DFT results

PET-OMAD-S (machine-learned potential) predicts that Pt3PdSiGe3 (#107) has an elastic constant C44 of 55.85 GPa, a highest zone-centre vibration of the computed cell of 361.7 cm⁻¹, an energy of mixing from Pd4SiGe3 and Pt4SiGe3 in the I4mm structure of -2.685 meV/atom, a Poisson's ratio (Hill average) of 0.368, a longitudinal speed of sound in a polycrystal of 4.206 km/s and a transverse speed of sound in a polycrystal of 1.923 km/s.

LDA gives the (111) surface of L12 Ni3Fe (Pm-3m) (10.2 Å film) a density of states within about 0.2 eV of the Fermi level of 0.903 states/eV per atom, a spin polarisation near the Fermi level of -62.54 % and a largest spin moment on one atom of 2.913 μB.

PBEsol gives a (100)-oriented epsilon-InAu3 surface (9.4 Å thick layer) a work function of 4.9 eV.

r2SCAN predicts that a (110)-oriented MgLiAs surface (#216) (4.4 Å thick layer) has an electron affinity of 2.6 eV.

MACE-MPA-0 (machine-learned potential) gives a (100)-oriented ordered ZnSe0.8Te0.2 surface (#119) (8.3 Å thick layer) a surface energy of 0.3 J/m2.

PBE gives a (11-20)-oriented CoPdOSe surface (#160) (6.3 Å thick layer) a density of states within about 0.2 eV of the Fermi level of 0.601 states/eV per atom.

r2SCAN gives Li4Co3OF8 (Cm) a largest spin moment on one atom of 2.622 μB.

PBE+D3 predicts that a (100)-oriented HInO2 surface (#31) (10.0 Å thick layer) (remark: doubtful: it includes the strain energy of another functional's geometry) has a surface energy of 1.3 J/m2.

EAM (force field) predicts that Cu6Ni (#12) has a shear modulus (Hill average) of 53.36 GPa, a Young's modulus (Hill average) of 142.7 GPa, a Poisson's ratio (Hill average) of 0.337, a longitudinal speed of sound in a polycrystal of 4.942 km/s, a transverse speed of sound in a polycrystal of 2.451 km/s and an elastic Debye temperature of 360.3 K.

mBJ predicts that ordered Ba0.5Ca0.5Hf0.5Zr0.5O3 (#82) has a mean electron effective mass of 1.32 m_e.

PBE predicts that Sb incorporated on the Se sublattice in marcasite-type iron diselenide (substituted fraction x = 1/16) has a lattice constant a of 4.863 Å, a lattice constant b of 5.818 Å, a lattice constant c of 3.595 Å, a mean distance from the doped site to its 4 nearest neighbours of 2.535 Å and a change in volume per atom of 1.732 %.

HSE06@PBE gives the (001) surface of NaSbO2 (C2/c) (8.7 Å film) an ionization energy of 5.3 eV.

SevenNet-l3i5 (machine-learned potential) predicts that the (001) face of MnS2 (manganese disulphide) (#205) (8.2 Å thick layer) has a surface energy of 0.8 J/m2.

LDA gives GaTlTeS (#160) a density of states at the Fermi level of 0.247 states/eV per atom.

r2SCAN gives the (100) surface of PdNiGe2 (Pmn21) (5.3 Å film) a mean distance to the nearest neighbour of 2.358 Å, a distance between the film's outermost nuclei of 3.535 Å and a shortest distance between two atoms of 2.302 Å.

r2SCAN+rVV10 predicts that a neutral interstitial H atom in alpha-tungstic oxide (#129) (calculated in a cell of 32 atoms) has a net spin moment of the cell of 1 μB and a largest spin moment on one atom of 0.378 μB.

MACE-MPA-0 (machine-learned potential) gives a (010)-oriented WTa2CN2 surface (#38) (13.2 Å thick layer) a surface energy of 2.4 J/m2.

PBEsol+D3 gives an isolated sheet of MgIn2Se4 (magnesium indium selenide) (#166) (layer count 1) a theoretical band gap of 0.8 eV.

PBEsol gives tetragonal lanthanum orthoniobate a formation energy of -3.2 eV/atom.

PBE+D3(BJ) predicts that an isolated sheet of CuSe (cupric selenide) (#59) (layer count 4) has a cleavage energy of 0.7 J/m2.

PBE gives a (11-20)-oriented ordered Sn0.25Si0.25Ge0.5 surface (#160) (hydrogen-terminated film, 8.4 Å thick) an ionization energy of 4.6 eV.

PBE gives Cd2P3Cl (#15) a shortest distance between two atoms of 2.201 Å.

r2SCAN+rVV10 gives a neutral interstitial O atom in Al6MoTi (#12) (calculated in a cell of 24 atoms) a density of states within about 0.4 eV of the Fermi level of 0.300 states/eV per atom.

revTPSS predicts that TiNi (titanium nickelide) (#123) has a resistivity times mean free path, ρλ (along c) of 5.183 10⁻¹⁶ Ω m².

PBEsol+D3 predicts that a neutral Sb-on-Al antisite (site 2 of 3) in In2Al3AsSb4 (Cm) (30-atom cell, from the pure elements) (remark: doubtful: it includes the strain energy of another functional's geometry) has a formation energy of 1.4 eV.

optB88-vdW gives PtHfS2Se2 (#6) a formation energy of -1.0 eV/atom.

LDA predicts that a (001)-oriented CuSr2O4 surface (#139) (6.0 Å thick layer) (remark: doubtful) has a density of states within about 0.2 eV of the Fermi level of 0.389 states/eV per atom.

vdW-DF2 gives a (110)-oriented zinc-blende indium monophosphide surface (4.2 Å thick layer) an electron affinity of 3.7 eV. Measurements on it find an electron affinity of 4.38 eV (single crystal, (110) face, photoelectric threshold minus gap).

PBE predicts that HfN (P63/mmc) has a density of states within about 0.2 eV of the Fermi level of 0.263 states/eV per atom.

r2SCAN gives a (100)-oriented Ni4Pd2Fe surface (#12) (4.2 Å thick layer) a theoretical band gap of 0.0 eV.

PBE predicts that a (110)-oriented OsMnVZr surface (#216) (8.8 Å thick layer) (remark: doubtful) has a mean distance to the nearest neighbour of 2.490 Å, a distance between the film's outermost nuclei of 7.123 Å and a shortest distance between two atoms of 2.396 Å.

PBEsol gives the (010) surface of TaNb2C3 (Immm) (8.9 Å film) a work function of 3.6 eV.